DFT results

Task: estimate the GGA-PBEsol result for RhIrO4 in Pmn21 (+1.5% uniaxial strain along [100]).
Answer: atomic volume 10.5 Å³ per atom

Q: What does PET-OMat-S (machine-learned potential) give for V$_2$ScN$_2$Br in P$\bar{6}$m2?
A: The atomic volume is 13.3 Å³ per atom.